gaseous TiCl3(OH)⁻, doublet, anion of: trichloro(hydroxo)titanium; ωB97X-D3(BJ); maximum bond angle θ(Cl-Ti-O) 118 °